Task: estimate the r2SCAN-D4//ωB97X-D3(BJ) result for the gas-phase dissociative electron attachment e⁻ + Ru(Me-amd)(CO) → Ru(CO)⁻ + Me-amd (Me-amd: N,N'-dimethylacetamidinato) (remark: not checked against measurements).
Answer: thermochemical reaction threshold ΔE(0 K) 2.16 eV

Q: What does rev-vdW-DF2 give for CH3CH* → CH3C* + H* on the Si-terminated tetragonal MoSi2(112) surface?
A: The dTS(C-H), breaking bond is 1.66 Å, the imaginary frequency of the transition state (magnitude, rigid slab) is 849 cm^-1, the total net Bader charge of the adsorbed species in the TS geometry is -1.58 e and the ΔZPE‡ (forward) is -0.14 eV.

Task: estimate the r2SCAN+rVV10//rev-vdW-DF2 result for Al(EtCp)Cl2 adsorbed on Al/Co-terminated CoAl(110) (remark: the same calculation in rev-vdW-DF2 missed its lab check; the slab's lower magnetic state isn't used).
Answer: chemisorption or physisorption energy (negative if bound) -3.68 eV and formation energy relative to Al(s), CH4(g), HCl(g) and H2(g) 1.77 eV

Task: estimate the DD-RSH-CAM result for a F_i center in monoclinic As2Se3 (No. 14) (remark: a lower state may be missing; a charge may not be stable; the guest may have taken a host atom's site; this method missed its lab check).
Answer: maximum stable charge state, q_max 3 e

Task: estimate the PBE0-D3(BJ)/SMD//B3LYP-D4 result for the aqueous-phase reaction between HF2⁻ and SiH2(OH)–OSiH3 (hydrogen silsesquioxane cluster model) that breaks the Si–O bond (extra explicit waters: 3, etchant: 1 M, mechanism: associative) (remark: this method missed its lab check).
Answer: ΔG‡(25 °C, largest rise from reactants or any earlier minimum) 45.1 kJ/mol and log10 of the Eyring rate constant per bond (s⁻¹) at 25 °C and 1 M etchant 4.9

Task: estimate the HISS result for Ga vacancy near the interface of coherently strained Al0.5Ga0.5N on GaN(0001) (interface 2: N-polar GaN(000-1) in contact with Al0.5Ga0.5N, site 6.0 Å into Al0.5Ga0.5N with 4 N neighbours) (remark: one site in one model; a broken-symmetry spin state; the same calculation in HSE06 missed its lab check).
Answer: effective correlation energy U_eff at charge state 0 0.28 eV

Q: What does transition-state theory on ωB97M-V//r2SCAN+rVV10 give for the reaction [C2H5S]* + HfCl4 → Cl* + [C2H5S]HfCl3 at a full inhibitor layer of ethanethiol (bound by EtSH + OH* → C2H5S* + H2O; 3.3 per nm²), less one molecule per cell, on amorphous HfO2 with 6.7 OH per nm² (1.19 nm² cell, gas at 10 Pa) (remark: not checked against measurements; from a constrained structure, not a true saddle; one patch of a glass that a learned potential made; the true top may be higher; with estimated vibrations)?
A: The Arrhenius activation energy referenced to the adsorbed state at 250 °C is 1.26 eV, the log10 of the rate constant from the adsorbed state in s⁻¹ at 250 °C is 1.0 and the log10 γ (γ = reaction probability per collision) at 250 °C is 0.0.

Task: estimate the r2SCAN ΔSCF on r2SCAN+rVV10 geometries result for a Cl atom (in Cl4Nb; bonded to Nb; one of 2 alike) of reacted NbCl5 (split into Cl4Nb (on Al and O) and Cl (on Al)) on bare alpha-Al2O3 (0001) (at a coverage of 0.73/nm²) (remark: not checked against measurements; other products may be lower).
Answer: Cl 2p3/2 binding energy shift relative to the average over inequivalent Cl atoms bonded to Nb in gas-phase NbCl5 -2.25 eV, initial-state part of the Cl 2p3/2 shift (relative to Cl bonded to Nb in gaseous NbCl5, the mean over its unlike such atoms) -1.21 eV and final-state (screening) part of the Cl 2p3/2 shift (relative to Cl bonded to Nb in gaseous NbCl5, the mean over its unlike such atoms) -1.04 eV

Q: What does r2SCAN meta-GGA give for the Al_Si substitutional defect at the (113) twin boundary in C54-type TiSi2 (Si site, 0.5 Å from GB plane, Γ = 1/(0.72 nm²), axes a < b < c) (remark: not checked against measurements)?
A: The segregation energy from substitutional solution in the TiSi2 bulk (negative when the solute is bound) is -0.24 eV.

Q: What does RPBE ΔSCF on r2SCAN+rVV10 geometries give for an O atom (bonded to C and Si, and to Ru of the surface) of intact adsorbed SiMe3(OEt) on bare Ru(0001) (coverage 0.99 per nm²) (remark: its lab check passed, but had no case like this; at best metastable, as a reacted form is lower)?
A: The O 1s BE (vs. EF, one-point calibration to experiment) is 532.34 eV.

Q: What does transition-state theory with Eckart tunneling on ωB97M-V//ωB97X-D3(BJ) (ωB97X-V for some structures) give for the gas-phase silylation MoCl5 + SiH4 → Mo(SiH3)Cl4 + HCl (remark: not checked against measurements)?
A: The log₁₀ reaction probability per collision (100 °C, high-pressure limit) is -15.8, the log₁₀ reaction probability per collision (200 °C, high-pressure limit) is -13.4, the log₁₀ reaction probability per collision (300 °C, high-pressure limit) is -11.7 and the log₁₀ reaction probability per collision (400 °C, high-pressure limit) is -10.5.

Task: estimate the rev-vdW-DF2 result for the reaction MoO(CH2CHCH2)* → MoO* + CH2CHCH2* on Mo(321).
Answer: dTS(Mo-C), breaking bond 3.21 Å, imaginary frequency of the transition state (magnitude, rigid slab) 222 cm^-1, total net Bader charge of the adsorbed species in the TS geometry -1.68 e and ΔZPE‡ (forward) -0.05 eV

Task: estimate the r2SCAN meta-GGA result for Ge on Y's site next to N on O's site in cubic Y2O3 (Ia-3) (charge +4, C1 symmetry, local vibrational mode: the highest of 4 found about its light atoms) (remark: its lab check passed, but had no case like this).
Answer: Δω_harm (¹⁴N → ¹⁵N at the defect N) -19.8 cm^-1

Task: estimate the r2SCAN ΔSCF on r2SCAN+rVV10 geometries result for an O atom (bonded to C and Si, and to Ga of the surface) of intact adsorbed Si(OEt)4 on InGaZnO4 (amorphous, bare surface) (at a coverage of 0.86/nm²) (remark: not checked against measurements; one small patch, and a learned potential made the glass; at best metastable, as a reacted form is lower).
Answer: O 1s BE shift from O bonded to C and Si in TEOS vapor 0.02 eV, initial-state part of the O 1s shift (relative to O bonded to C and Si in gaseous Si(OEt)4) 1.61 eV and final-state (screening) part of the O 1s shift (relative to O bonded to C and Si in gaseous Si(OEt)4) -1.59 eV

Q: What does HSE06 hybrid DFT give for a Si vacancy near the Si3N4/Si(001) interface (site coordinated to 4 Si in the Si layer, 9.3 Å from interface 2, Fermi level at the top of the Si valence band, with respect to elemental Si) (remark: one site in one model; not checked against measurements)?
A: The defect formation energy in charge state -2 is 5.78 eV.

Task: estimate the r2SCAN-D4//ωB97X-D3(BJ) result for the gas-phase dissociation SiF3(NHMe) → SiF2(NHMe) + F (remark: not checked against measurements).
Answer: BDE at 0 K 6.82 eV